Simulation summary

According to r2SCAN+rVV10 shifted to the HSE06 gap, RbNa₂TlI₄ (space group P2/m) has an energy at which direct absorption first reaches 1 per micrometre of 4.09 eV, a calculated blueshift of the absorption onset from the bandgap of 0.20 eV, an energy at which direct absorption first reaches 10 per micrometre of 4.47 eV, a direct contribution to the absorption coefficient at 589 nm of 0.00 per μm and an ideal PCE at 0.5 μm absorber thickness (direct transitions only) of 0.0 %. According to r2SCAN+rVV10 shifted to the HSE06 gap, (H5O2)(BF4) (space group P21/c) has an energy at which direct absorption first reaches 1 per micrometre of 9.39 eV, a calculated blueshift of the absorption onset from the bandgap of 0.20 eV, an energy at which direct absorption first reaches 10 per micrometre of 10.78 eV, a direct contribution to the absorption coefficient at 589 nm of 0.00 per μm and an ideal PCE at 0.5 μm absorber thickness (direct transitions only) of 0.0 %. At the r2SCAN+rVV10 shifted to the HSE06 gap level, Na₂SnGeCl₆ (space group R3) shows an energy at which direct absorption first reaches 1 per micrometre of 4.44 eV, a calculated blueshift of the absorption onset from the bandgap of 0.08 eV, an energy at which direct absorption first reaches 10 per micrometre of 4.59 eV, a direct contribution to the absorption coefficient at 589 nm of 0.00 per μm and an ideal PCE at 0.5 μm absorber thickness (direct transitions only) of 0.0 %. At the r2SCAN shifted to the HSE06 gap level, Bi4Ti3O12 (space group Aea2) shows an energy at which direct absorption first reaches 1 per micrometre of 4.13 eV, a calculated blueshift of the absorption onset from the bandgap of 0.26 eV, an energy at which direct absorption first reaches 10 per micrometre of 4.53 eV, a direct contribution to the absorption coefficient at 589 nm of 0.00 per μm and an ideal PCE at 0.5 μm absorber thickness (direct transitions only) of 0.0 %. According to r2SCAN shifted to the HSE06 gap, RbUO2(AsO4) (space group C2/c) has an energy at which direct absorption first reaches 1 per micrometre of 4.82 eV, a calculated blueshift of the absorption onset from the bandgap of 0.33 eV, an energy at which direct absorption first reaches 10 per micrometre of 5.26 eV, a direct contribution to the absorption coefficient at 589 nm of 0.00 per μm and an ideal PCE at 0.5 μm absorber thickness (direct transitions only) of 0.0 %. According to r2SCAN shifted to the HSE06 gap, Ho₂UO₆ (space group Immm) (remark: 4f levels left out) has an energy at which direct absorption first reaches 1 per micrometre of 3.78 eV, a calculated blueshift of the absorption onset from the bandgap of 0.73 eV, an energy at which direct absorption first reaches 10 per micrometre of 4.02 eV, a direct contribution to the absorption coefficient at 589 nm of 0.00 per μm and an ideal PCE at 0.5 μm absorber thickness (direct transitions only) of 0.8 %. According to r2SCAN+rVV10 shifted to the HSE06 gap, La2SnBr8 (space group C2/m) has an energy at which direct absorption first reaches 1 per micrometre of 3.43 eV, a calculated blueshift of the absorption onset from the bandgap of 0.23 eV, an energy at which direct absorption first reaches 10 per micrometre of 3.61 eV, a direct contribution to the absorption coefficient at 589 nm of 0.00 per μm and an ideal PCE at 0.5 μm absorber thickness (direct transitions only) of 1.5 %. According to r2SCAN+U shifted to the HSE06 gap, 12H-Na₂Ba₆Mn₂Ru₂O₁₇ has an energy at which direct absorption first reaches 1 per micrometre of 2.93 eV, a calculated blueshift of the absorption onset from the bandgap of 0.06 eV, an energy at which direct absorption first reaches 10 per micrometre of 3.04 eV, a direct contribution to the absorption coefficient at 589 nm of 0.00 per μm and an ideal PCE at 0.5 μm absorber thickness (direct transitions only) of 5.5 %. At the r2SCAN shifted to the HSE06 gap level, GaSnTaO₆ (space group P-31c) shows an energy at which direct absorption first reaches 1 per micrometre of 4.81 eV, a calculated blueshift of the absorption onset from the bandgap of 0.29 eV, an energy at which direct absorption first reaches 10 per micrometre of 5.36 eV, a direct contribution to the absorption coefficient at 589 nm of 0.00 per μm and an ideal PCE at 0.5 μm absorber thickness (direct transitions only) of 0.0 %. At the r2SCAN+U shifted to the HSE06 gap level, Tl₃NiMn₂Cl₉ (space group P-3m1) shows an energy at which direct absorption first reaches 1 per micrometre of 3.72 eV, a calculated blueshift of the absorption onset from the bandgap of 0.01 eV, an energy at which direct absorption first reaches 10 per micrometre of 3.84 eV, a direct contribution to the absorption coefficient at 589 nm of 0.00 per μm and an ideal PCE at 0.5 μm absorber thickness (direct transitions only) of 0.5 %. According to r2SCAN shifted to the HSE06 gap, α-lithium aluminum hydride has an energy at which direct absorption first reaches 1 per micrometre of 6.33 eV, a calculated blueshift of the absorption onset from the bandgap of 0.60 eV, an energy at which direct absorption first reaches 10 per micrometre of 6.61 eV, a direct contribution to the absorption coefficient at 589 nm of 0.00 per μm and an ideal PCE at 0.5 μm absorber thickness (direct transitions only) of 0.0 %. According to r2SCAN+rVV10 shifted to the HSE06 gap, C₁₁H₁₀Cl₂CuIN₂S₂ (space group P-1) has an energy at which direct absorption first reaches 1 per micrometre of 2.86 eV, a calculated blueshift of the absorption onset from the bandgap of 0.00 eV, an energy at which direct absorption first reaches 10 per micrometre of 3.34 eV, a direct contribution to the absorption coefficient at 589 nm of 0.00 per μm and an ideal PCE at 0.5 μm absorber thickness (direct transitions only) of 6.0 %. At the r2SCAN+rVV10 shifted to the HSE06 gap level, NH4Li(H2PO4)2 (space group P21/c) shows an energy at which direct absorption first reaches 1 per micrometre of 8.51 eV, a calculated blueshift of the absorption onset from the bandgap of 0.96 eV, an energy at which direct absorption first reaches 10 per micrometre of 9.28 eV, a direct contribution to the absorption coefficient at 589 nm of 0.00 per μm and an ideal PCE at 0.5 μm absorber thickness (direct transitions only) of 0.0 %. At the r2SCAN+U+rVV10 shifted to the HSE06 gap level, CoFe₂Br₈ (space group C2/m) shows an energy at which direct absorption first reaches 1 per micrometre of 2.89 eV, a calculated blueshift of the absorption onset from the bandgap of 0.08 eV, an energy at which direct absorption first reaches 10 per micrometre of 3.04 eV, a direct contribution to the absorption coefficient at 589 nm of 0.00 per μm and an ideal PCE at 0.5 μm absorber thickness (direct transitions only) of 5.9 %. According to r2SCAN+U shifted to the HSE06 gap, FrBa₂Ni₂F₉ (space group R3m) has an energy at which direct absorption first reaches 1 per micrometre of 6.42 eV, a calculated blueshift of the absorption onset from the bandgap of 0.13 eV, an energy at which direct absorption first reaches 10 per micrometre of 6.72 eV, a direct contribution to the absorption coefficient at 589 nm of 0.00 per μm and an ideal PCE at 0.5 μm absorber thickness (direct transitions only) of 0.0 %. At the r2SCAN+U shifted to the HSE06 gap level, MgMn₂F₆ (space group P4₂/mnm) shows an energy at which direct absorption first reaches 1 per micrometre of 6.35 eV, a calculated blueshift of the absorption onset from the bandgap of 1.14 eV, an energy at which direct absorption first reaches 10 per micrometre of 8.40 eV, a direct contribution to the absorption coefficient at 589 nm of 0.00 per μm and an ideal PCE at 0.5 μm absorber thickness (direct transitions only) of 0.0 %. At the r2SCAN+rVV10 shifted to the HSE06 gap level, Cu(CO)(HSO₄) (space group P2₁/c) shows an energy at which direct absorption first reaches 1 per micrometre of 5.27 eV, a calculated blueshift of the absorption onset from the bandgap of 0.19 eV, an energy at which direct absorption first reaches 10 per micrometre of 5.43 eV, a direct contribution to the absorption coefficient at 589 nm of 0.00 per μm and an ideal PCE at 0.5 μm absorber thickness (direct transitions only) of 0.0 %. At the r2SCAN+rVV10 shifted to the HSE06 gap level, CaAtF (space group P4/nmm) shows an energy at which direct absorption first reaches 1 per micrometre of 4.17 eV, a calculated blueshift of the absorption onset from the bandgap of 0.20 eV, an energy at which direct absorption first reaches 10 per micrometre of 4.66 eV, a direct contribution to the absorption coefficient at 589 nm of 0.00 per μm and an ideal PCE at 0.5 μm absorber thickness (direct transitions only) of 0.0 %. According to r2SCAN shifted to the HSE06 gap, Y₂O₂(SeO₄) (space group I4₁/acd) has an energy at which direct absorption first reaches 1 per micrometre of 5.22 eV, a calculated blueshift of the absorption onset from the bandgap of 0.47 eV, an energy at which direct absorption first reaches 10 per micrometre of 5.73 eV, a direct contribution to the absorption coefficient at 589 nm of 0.00 per μm and an ideal PCE at 0.5 μm absorber thickness (direct transitions only) of 0.0 %. According to r2SCAN shifted to the HSE06 gap + SOC, Bi₂ScAlO₆ (space group P2₁/c) has an energy at which direct absorption first reaches 1 per micrometre of 3.25 eV, a calculated blueshift of the absorption onset from the bandgap of 0.11 eV, an energy at which direct absorption first reaches 10 per micrometre of 3.53 eV, a direct contribution to the absorption coefficient at 589 nm of 0.00 per μm and an ideal PCE at 0.5 μm absorber thickness (direct transitions only) of 2.4 %. According to r2SCAN shifted to the HSE06 gap, Fr₃LaSb₂O₆ (space group P-3m1) has an energy at which direct absorption first reaches 1 per micrometre of 4.06 eV, a calculated blueshift of the absorption onset from the bandgap of 0.08 eV, an energy at which direct absorption first reaches 10 per micrometre of 4.14 eV, a direct contribution to the absorption coefficient at 589 nm of 0.00 per μm and an ideal PCE at 0.5 μm absorber thickness (direct transitions only) of 0.0 %. At the r2SCAN shifted to the HSE06 gap level, scheelite-type lithium yttrium molybdate (space group I-4) shows an energy at which direct absorption first reaches 1 per micrometre of 4.73 eV, a calculated blueshift of the absorption onset from the bandgap of 0.11 eV, an energy at which direct absorption first reaches 10 per micrometre of 5.10 eV, a direct contribution to the absorption coefficient at 589 nm of 0.00 per μm and an ideal PCE at 0.5 μm absorber thickness (direct transitions only) of 0.0 %. According to r2SCAN shifted to the HSE06 gap, Sr₂Bi₄Ti₅O₁₈ (space group P1) has an energy at which direct absorption first reaches 1 per micrometre of 4.38 eV, a calculated blueshift of the absorption onset from the bandgap of 0.49 eV, an energy at which direct absorption first reaches 10 per micrometre of 4.88 eV, a direct contribution to the absorption coefficient at 589 nm of 0.00 per μm and an ideal PCE at 0.5 μm absorber thickness (direct transitions only) of 0.0 %. At the r2SCAN+U+rVV10 shifted to the HSE06 gap level, KMoOCl₄ (space group P2₁/c) shows an energy at which direct absorption first reaches 1 per micrometre of 3.09 eV, a calculated blueshift of the absorption onset from the bandgap of 0.13 eV, an energy at which direct absorption first reaches 10 per micrometre of 3.80 eV, a direct contribution to the absorption coefficient at 589 nm of 0.00 per μm and an ideal PCE at 0.5 μm absorber thickness (direct transitions only) of 2.8 %. According to r2SCAN shifted to the HSE06 gap, Rb₃Np(PO₄)₂ (space group C2/m) has an energy at which direct absorption first reaches 1 per micrometre of 3.40 eV, a calculated blueshift of the absorption onset from the bandgap of 0.13 eV, an energy at which direct absorption first reaches 10 per micrometre of 4.79 eV, a direct contribution to the absorption coefficient at 589 nm of 0.00 per μm and an ideal PCE at 0.5 μm absorber thickness (direct transitions only) of 0.7 %. According to r2SCAN+U shifted to the HSE06 gap, Ge2VO6 (space group C2/c) has an energy at which direct absorption first reaches 1 per micrometre of 2.89 eV, a calculated blueshift of the absorption onset from the bandgap of 0.07 eV, an energy at which direct absorption first reaches 10 per micrometre of 3.30 eV, a direct contribution to the absorption coefficient at 589 nm of 0.00 per μm and an ideal PCE at 0.5 μm absorber thickness (direct transitions only) of 4.9 %. According to r2SCAN shifted to the HSE06 gap, K₂MgSi₃O₈ (space group P1) has an energy at which direct absorption first reaches 1 per micrometre of 6.88 eV, a calculated blueshift of the absorption onset from the bandgap of 0.65 eV, an energy at which direct absorption first reaches 10 per micrometre of 8.12 eV, a direct contribution to the absorption coefficient at 589 nm of 0.00 per μm and an ideal PCE at 0.5 μm absorber thickness (direct transitions only) of 0.0 %. At the r2SCAN+U+rVV10 shifted to the HSE06 gap level, Tl3Co2F7 (space group C2) shows an energy at which direct absorption first reaches 1 per micrometre of 4.58 eV, a calculated blueshift of the absorption onset from the bandgap of 0.28 eV, an energy at which direct absorption first reaches 10 per micrometre of 5.04 eV, a direct contribution to the absorption coefficient at 589 nm of 0.00 per μm and an ideal PCE at 0.5 μm absorber thickness (direct transitions only) of 0.0 %. At the r2SCAN shifted to the HSE06 gap level, SrNpO₃ (space group Imma) shows an energy at which direct absorption first reaches 1 per micrometre of 3.59 eV, a calculated blueshift of the absorption onset from the bandgap of 0.14 eV, an energy at which direct absorption first reaches 10 per micrometre of 3.92 eV, a direct contribution to the absorption coefficient at 589 nm of 0.00 per μm and an ideal PCE at 0.5 μm absorber thickness (direct transitions only) of 0.9 %. According to r2SCAN+rVV10 shifted to the HSE06 gap, C₁₈H₂₀CoN₄O₆ (space group P-1) has an energy at which direct absorption first reaches 1 per micrometre of 5.22 eV, a calculated blueshift of the absorption onset from the bandgap of 1.01 eV, an energy at which direct absorption first reaches 10 per micrometre of 6.39 eV, a direct contribution to the absorption coefficient at 589 nm of 0.00 per μm and an ideal PCE at 0.5 μm absorber thickness (direct transitions only) of 0.0 %. According to r2SCAN shifted to the HSE06 gap, CuAu-ordered GaAlN2 (space group P-4m2) has an energy at which direct absorption first reaches 1 per micrometre of 4.19 eV, a calculated blueshift of the absorption onset from the bandgap of 0.02 eV, an energy at which direct absorption first reaches 10 per micrometre of 5.01 eV, a direct contribution to the absorption coefficient at 589 nm of 0.00 per μm and an ideal PCE at 0.5 μm absorber thickness (direct transitions only) of 0.0 %. According to r2SCAN shifted to the HSE06 gap + SOC, NaBiMoO₄(SO₄) (space group I-4) has an energy at which direct absorption first reaches 1 per micrometre of 4.21 eV, a calculated blueshift of the absorption onset from the bandgap of 0.18 eV, an energy at which direct absorption first reaches 10 per micrometre of 4.27 eV, a direct contribution to the absorption coefficient at 589 nm of 0.00 per μm and an ideal PCE at 0.5 μm absorber thickness (direct transitions only) of 0.0 %.